Simulation summary

crystal  symmetry  case  functional  remark  result  observed
tetragonal H2 Na2 Pt1  I4/mmm  -  phonons alone in r²SCAN, at 300 K  -  mean free path of electrons at 300 K in r2SCAN 40.5 nm  -
monoclinic Cs1 F5 Hf1  Cm  -  DFT (r2SCAN)  -  computed band gap 6.4 eV  -
Na3SbS3  R3m  -  DFT (r2SCAN)  -  hole mass in the heaviest direction 3.45 mₑ; holes' distance to the next band at their edge 0.64 eV; electrons' least distance to the next band, among the states near their edge 0.36 eV; holes' least distance to the next band, among the states near their edge 0.31 eV; distance from the electrons' edge to the other spin's 0.00 eV; distance from the holes' edge to the other spin's 0.00 eV  -
epsilon-vanadyl phosphate  Cc  -  at 0 K, r²SCAN  -  largest clamped Pockels coefficient r 10.64 pm/V; clamped n³r in the best direction 88.8 pm/V; largest clamped n³r over the permittivity along the field 7.68 pm/V  -
α-boron trioxide  P3₁21  -  DFT (r2SCAN)  -  electronic permittivity 2.74  -
rhombohedral Ca3 O12 Ta2 Zr2  R3  -  hybrid DFT (HSE06)  -  net moment 0.0 μB per atom  -
α-tin monoselenide  Pnma  -  r²SCAN with independent particles and G0W0's gap, at long wavelengths  -  long-wave birefringence by independent particles 0.484; long-wave refractive index by independent particles 4.20  refractive index = 3.595 (long-wavelength limit, n infinity)
tetragonal zinc squarate  I4̄  -  r²SCAN+rVV10  -  static permittivity 7  -
cubic Li2 Pt1 Sn1  F4̄3m  wavelength: 633, thickness: 10  PBEsol, from the optical spectrum  -  plasma energy of the free electrons 7.23 eV  -
SrHgSn2O6  Pmc21  -  DFT (r2SCAN)  -  density 8.00 g/cm³; cohesive energy 4.42 eV/atom  -
orthorhombic Al2 Ba1 Se4  Cccm  gap: G0W0, wavelength: 230, thickness: 500  r²SCAN with independent particles and G0W0's gap, where absorption reaches 1 per μm  by direct transitions alone, 0.31 eV above the indirect gap  photon energy at which absorption reaches 1 per μm 5.12 eV  -
rhombohedral Ba2 O6 Sr1 U1  R3̄  -  r²SCAN+rVV10  -  net moment 0.0 μB per atom  -
ZnSb2O3Cl2  R32  -  r²SCAN+D4  -  static permittivity 15  -
Cs3PdF5  Pnma  -  DFT (r2SCAN)  -  energy of formation -2.5 eV per atom  -
trigonal Ge2 H6 Mg6 Rh1  P3̄m1  -  phonons alone in r²SCAN, at 300 K  -  mean free path of electrons at 300 K in r2SCAN 7.6 nm  -
tetragonal Sb1 Sc1 Te1  P4/nmm  -  DFT (r2SCAN)  -  resistivity at 300 K 22 μΩ cm  -
hexagonal Ca1 Ga2 Ni3  P6/mmm  -  DFT (r2SCAN)  -  phonon-limited resistivity at 300 K along the best direction 4.59 μΩ cm; ratio of the highest to the lowest resistivity by direction 7.81; phonon-limited resistivity at 77 K by Ziman's formula in r2SCAN 1.89 μΩ cm; rise of the phonon-limited resistivity with temperature at 300 K in r2SCAN 0.36 % per K; Drude lifetime of the electrons at 300 K in r2SCAN 18.6 fs; plasma energy in r2SCAN 4.90 eV  -
tetragonal B3 Li1  P4/mbm  -  hybrid DFT (HSE06)  -  computed least direct gap 0.41 eV  -
monoclinic Ba1 S2 Sn1  P2₁/c  -  hybrid DFT (HSE06)  -  computed least direct gap 2.56 eV  band gap = 2.4 eV (monoclinic)
hexagonal C1 I1 Sc2  P6₃/mmc  -  DFT (r2SCAN)  -  energy above competing phases 23 meV/atom  -
monoclinic Au1 C58 Cs7  P2/m  -  DFT (PBEsol)  -  energy of formation -0.1 eV per atom  -
tetragonal As1 Bi1 Th1  P4/nmm  -  HSE06 with spin-orbit coupling  -  band gap by HSE06 with spin-orbit coupling 0.00 eV; topological band gap by HSE06 0.00 eV  -
trigonal F4 Li5 O2 V1  P3̄m1  -  hybrid DFT (HSE06)  -  largest atomic moment 1.47 μB; magnetisation 0.00 T; lead of parallel spins over the best other order -76 meV per magnetic atom  -
LiYW2O8  P2/c  -  DFT (r2SCAN)  -  highest vibration at Γ, without the longitudinal shift 920 cm⁻¹; strongest Raman line between 120 and 400 cm⁻¹ 323 cm⁻¹; scattering efficiency of the strongest Raman line between 120 and 400 cm⁻¹ 94.8 10⁻⁹ per cm and steradian; scattering efficiency of all the Raman lines between 120 and 400 cm⁻¹, longitudinal ones aside 302.7 10⁻⁹ per cm and steradian; share of the strongest Raman line between 120 and 400 cm⁻¹ in the spectrum's area 7 %  -